Computed values

Crystal, Case, Functional, Remark, ΔE_B(Hf 4f7/2) relative to the substrate line [eV]
clean (001)-oriented monoclinic HfO2 surface, "Hf atom (bonded to 4 N, and to 2 O of the surface) of intact adsorbed Hf(NMe2)4, coverage 0.95 × 10¹⁴ cm⁻²", HSE06 ΔSCF on r2SCAN+rVV10 geometries, "its lab check passed, but had no case like this; the surface is metastable, as it has a lower form; partly dissociated, with a bond stretched by over 18%; includes a rearrangement of the slab; less sure for a transition metal in a compound", -1.08